Computed values

formula; space group; case; theory; remark; result
Ni8B3C; No. 89; -; PET-OMat-S (machine-learned potential); doubtful: the cell and its end members may not have kept one structure; mixing energy relative to Ni2B and Ni2C in the I4/mcm structure 10.40 meV/atom
YAlCO; No. 186; N substitutional on C, site fraction 1/8; rev-vdW-DF2; doubtful: it includes the strain energy of another functional's geometry; ΔE_sub -1.38 eV